First-principles data

Crystal, Space group, Functional, Remark, Result
TmRh4B4, Ccce, r²SCAN, -, formation energy -0.65 eV/atom
BaSrSn3, Cmcm, r²SCAN, -, wavelength (dip in reflectance) 570 nm; reflectance (dip in reflectance) 39 %
Al₂GaPt₅, Pbam, r²SCAN, -, width of hyperbolic range 0.00 eV; mean interband ε2 from 800 to 2500 nm 30
YMnRhGe2, I-4m2, r²SCAN, "metallic, and in good metals electrons carry most of the heat", bulk over shear modulus 1.85; longitudinal sound speed 5.28 km/s; transverse sound speed 2.96 km/s; mean sound speed 3.29 km/s; Debye temperature 378 K; minimum lattice thermal conductivity 0.92 W/(m K)
Mn₂NdSi₂, I4/mmm, r²SCAN, -, mean Bader charge (Nd) 1.52 e; mean Bader charge (Mn) 0.33 e; mean Bader charge (Si) -1.09 e
CaPd₂Si₃, C2/m, r²SCAN, -, unscreened plasma energy of free electrons 3.91 eV; least unscreened plasma energy over polarisations 2.39 eV; lowest plasmon 16.75 eV; plasmonic quality −ε1/ε2 at 633 nm 0.23; sunlight absorbed by an opaque piece 39 %; daylight through a 10 nm film 28 %
CuIrZr₂, P2₁/m, r²SCAN, -, interband ε2 (3 eV) 15; interband ε2 (5 eV) 11
AuCMn₂, P6₃/mmc, r²SCAN, -, colour CIELAB (L*) 78; colour CIELAB (a*) 4; colour CIELAB (b*) 6; colour CIELAB (C*) 7
BiCa₂Sb₂, P4/mbm, r2SCAN+rVV10, -, "electrons per atom (filled shells, Sb 5p) 4.3; band centre from the Fermi level (filled shells, Sb 5p) -1.86 eV"
CoMg₃₀O₃₂Sn, P4/mmm, r2SCAN+U, -, energy above hull 71 meV/atom; density 3.84 g/cm³; formation energy with spin-orbit coupling -2.879 eV/atom
Sc2TeSe, P63/mmc, r²SCAN, -, mean Bader basin volume (Sc) 11.9 Å³; mean Bader basin volume (Te) 36.6 Å³; mean Bader basin volume (Se) 29.8 Å³
MgO₆TaV, P4₂nm, r²SCAN, -, electron mass (in the ab plane) 3.4 m_e; electron mass (along c) 1.7 m_e
La₄RhZn, F4̄3m, r²SCAN, -, mean Bader basin volume (La) 29.0 Å³; mean Bader basin volume (Rh) 29.1 Å³; mean Bader basin volume (Zn) 29.2 Å³
CrGeO₆W, P4₂nm, r2SCAN+U, -, largest spin moment within a sphere 2.41 μB; mean spin splitting in the top 1 eV of filled states 0.044 eV; mean spin splitting in the bottom 1 eV of empty states 0.034 eV; best other order less best altermagnet 5.7 meV per magnetic atom
Sc3Au4Zn, P4/mmm, r²SCAN, -, reflectance (450 nm) 43 %; reflectance (550 nm) 51 %; reflectance (633 nm) 53 %; reflectance (650 nm) 53 %
MnInZrTe3, Cmcm, r2SCAN+rVV10, -, mean Bader charge (Mn) 0.76 e; mean Bader charge (In) 0.58 e; mean Bader charge (Zr) 1.63 e; mean Bader charge (Te) -0.99 e
Ag2CuNiF6, P21/c, r2SCAN+U, -, volume 12.2 Å³/atom
Co₃Ti₄W, P4/mmm, r²SCAN, -, interband ε2 (3 eV) 23; interband ε2 (5 eV) 11
C₆H₂₄N₄O₈, P1̄, HSE06, -, calculated band gap 6.18 eV
MgPd₄Sb₂Sr, R3̄m, r²SCAN, -, quadrupole coupling size (Mg) 0.360 MHz; highest NQR line (Mg) 0.108 MHz; field gradient Vzz (Sb) -3.76 ×10²¹ V/m²; field gradient's asymmetry (Sb) 0.00; quadrupole coupling size (Sb) 49.3 MHz; highest NQR line (Sb) 14.8 MHz
NbO₆TiY, P3̄1c, r²SCAN, -, electron effective mass 4.80 m_e
Pr₃Pt₄, R3̄, r²SCAN, -, mean Bader basin volume (Pr) 18.9 Å³; mean Bader basin volume (Pt) 25.7 Å³
Cs4KCr3Cl12, I4/mmm, r2SCAN+U+rVV10, -, nearest neighbours (Cr–Cl) 2.31 Å; nearest neighbours (K–Cl) 2.81 Å; nearest neighbours (Cs–Cl) 3.65 Å
C₁₅H₁₅Br₂Cu₂N₃O₃, P1̄, r2SCAN+rVV10 shifted to the HSE06 gap, -, calculated onset above band gap 0.01 eV; onset of direct absorption at 10 per μm 2.62 eV; direct absorption at 589 nm 0.00 per μm; efficiency of an ideal solar cell 0.5 μm thick by direct absorption 16.2 %